Formula	Symmetry	Functional	Remark	Result
ordered Mg₂Ge₀.₅Si₀.₅O₄	P3m1, no. 156	DFT (LDA)	-	calculated band gap 3.95 eV
ordered Ba₀.₅Sr₀.₅AgAs	P3̄m1, no. 164	DFT (r2SCAN)	doubtful: the gap is so narrow that the bands may be inverted	electron effective mass 0.03 m_e